Computed values

Within DD-r²SCANH with spin-orbit coupling, Cu₂GaBSe₄ [I4̄, tetragonal] is found to have a theoretical band-gap energy of 2.05 eV.